DFT results

* reaction SiF* + H* → HF* + Si* on Rh(211): rev-vdW-DF2 breaking F-Si bond distance at the TS 2.06 angstrom, length of the forming F-H bond in the transition state 1.04 angstrom, ν$_{imag}$ of the transition state (magnitude, slab frozen) 201 cm⁻¹, net Bader charge of the adsorbate at the transition state 0.83 e, ZPE(TS) − ZPE(reactant state) -0.01 eV
* SiF_ads + H_ads → HF_ads + Si_ads on silicon-terminated PtSi(011) (lattice constants b < a < c): rev-vdW-DF2 breaking F-Si bond distance at the TS 2.10 angstrom, length of the forming F-H bond in the transition state 1.09 angstrom, ν$_{imag}$ of the transition state (magnitude, slab frozen) 318 cm⁻¹, net Bader charge of the adsorbate at the transition state 0.38 e, ZPE(TS) − ZPE(reactant state) -0.09 eV
* surface decomposition of SiH$_{3}$F* to SiH$_{3}$* + F* on the Si termination of tetragonal-phase WSi$_{2}$(112): rev-vdW-DF2 breaking F-Si bond distance at the TS 1.82 angstrom, ν$_{imag}$ of the transition state (magnitude, slab frozen) 173 cm⁻¹, net Bader charge of the adsorbate at the transition state -0.33 e, ZPE(TS) − ZPE(reactant state) -0.03 eV
* the reaction SiClF2* → SiClF* + F* on Mo/Si-terminated tetragonal MoSi2(110): rev-vdW-DF2 breaking F-Si bond distance at the TS 2.82 angstrom, ν$_{imag}$ of the transition state (magnitude, slab frozen) 37 cm⁻¹, net Bader charge of the adsorbate at the transition state -0.91 e, ZPE(TS) − ZPE(reactant state) -0.02 eV